Sc8Ta in I4/mmm, (001) surface, 9.0 Å film
functional: DFT-PBEsol
work function: 3.20 eV

Sc2CuSe in No. 63, (010) slab, t_film = 10.5 Å
functional: DFT-PBEsol
work function: 3.68 eV

TiRh2 in No. 62, (001) slab, t_film = 15.6 Å
functional: r²SCAN+SOC
work function: 4.36 eV

Mg2Hf2Ti in No. 139, (110) slab, t_film = 8.5 Å
functional: DFT-HSE06
work function: 3.74 eV

TiNb2Ru3 in P4/mmm, (110) surface, 10.7 Å film
functional: DFT (LDA)
work function: 4.65 eV

NiAu4Zn3 in No. 123, (110) slab, t_film = 11.1 Å
functional: DFT-HSE06
work function: 4.78 eV

TaW2S4Se2, 2D sheet
functional: DFT-r2SCAN
remark: doubtful
work function: 5.46 eV

PdSn4 in No. 125, (101) slab, t_film = 8.5 Å
functional: rev-vdW-DF2
work function: 4.26 eV